First-principles data

Al3Ni2 (P-3m1), Cl_i diffusion, highest saddle point for diffusion in the (001) plane, Cl coordinated by 1 Ni and 4 Al; r2SCAN; shortest Cl-Ni distance: 2.23 Å; shortest Cl-Al distance: 2.29 Å; distance of Cl from the nearest ideal Al site: 2.04 Å